Computed values

crystal, symmetry, system, functional, remark, CBM effective mass [m_0]
sulvanite Cu3NbS4, -, uniaxial [001] strain of +2%, LDA (VWN), -, 1.15
Hf2SnO6, P-3m1, -, r²SCAN, -, 0.63
Ga3AlB2N6, "Cm, #8", -, PBEsol, -, 0.38
Tl6NbAsSe8, "P-43m, #215", "(001) biaxial strain, ε∥ = -3%, ε⊥ = 0", PBE, -, 0.33
SnSi5Ge6, "Cm, #8", uniaxial [100] strain of -2.4%, GFN1-xTB (tight binding), doubtful: the gap is so narrow that the bands may be inverted, 0.33
ordered AlAs0.2Sb0.8, "R3m, #160", -, WC, -, 0.11
CuPb3O4, "Fmm2, #42", -, rev-vdW-DF2, doubtful, 0.72
Zr3Si3N8, R-3m, +1.5% uniaxial strain along [11-20], PBEsol, -, 0.49
ceria (CeO2), "Fm-3m, #225", (111)-plane biaxial strain: +2%, PBEsol, doubtful, 3.40
Ba2ZrPbO6, "P4/mmm, #123", -, PBE, -, 0.18
Ba3SrTi2O8, "Amm2, #38", lattice fixed to that of Ba3SrZr2O8, PBEsol, doubtful, 0.72
Pb3Ti2SnO9, "Cm, #8", shear strain of +3% between the [001] and [010] directions, PBE, -, 1.32
anti-CdCl2-type Cs2O, "R-3m, #166", (0001)-plane biaxial strain: -2.4%, MS2, -, 0.41
LaCuOSe, "P4/nmm, #129", lattice fixed to that of LaCuOS, r²SCAN, -, 0.53
Ca2TiSnO6, "P4/mmm, #123", -, PBEsol+U, doubtful, 0.73
Ge2SiN4, "Cc, #9", "(001) biaxial strain, ε∥ = -1.5%, ε⊥ = 0", PBE+D3, -, 0.32
LiBiSn2O6, "R3, #146", at a pressure of 2 GPa, PBEsol, -, 0.93
Li2VNbO6, "R-3, #148", -, PBE, -, 0.58
marcasite-type RuAs2, "Pnnm, #58", uniaxial [010] strain of +1.5%, r²SCAN, -, 0.78
Zn2GaAl3O8, "Cm, #8", -, PBE, -, 0.30
YAlN2, "P-6m2, #187", -, PBE, -, 0.14
BiFe2AlO6, "R3, #146", (0001)-plane biaxial strain: -2.4%, revPBE, -, 1.82
ZnSiO3, "R32, #155", uniaxial [0001] strain of +3.6%, LDA, -, 0.33
Pb4SSeTe2, "Pmm2, #25", (010)-plane biaxial strain: -0.8%, r²SCAN, doubtful, 0.17